Computed values

DFT-HSE06 run on Sc2FeRuIn2 [Amm2] finished: computed minimum direct energy gap = 0.927 eV
r2SCAN0 run on trigonal Sn2TiS3Se3 [P3m1] (remark: doubtful) finished: computed minimum direct energy gap = 1.997 eV
DFT-HSE06 run on trigonal InAl3P2As2 [P3m1] finished: computed minimum direct energy gap = 2.424 eV
DFT (LDA) run on cubic Sr2AuSb [Fm-3m] finished: computed minimum direct energy gap = 0.683 eV
evGW0@r2SCAN run on half-Heusler TiPtGe [F-43m] finished: computed minimum direct energy gap = 2.320 eV
DFT (LDA) run on tetragonal NaLiSe [P4/nmm] finished: computed minimum direct energy gap = 2.497 eV
RS-DDH run on Li2CN2 [R-3m] finished: computed minimum direct energy gap = 6.937 eV
HSE06+D3 run on trigonal ordered GaTe0.75Se0.25 [P3m1], shear strain of +2.25% between the [0001] and [11-20] directions finished: computed minimum direct energy gap = 1.099 eV, elastic strain energy = 0.276 meV/atom, shear stress component = 0.125 GPa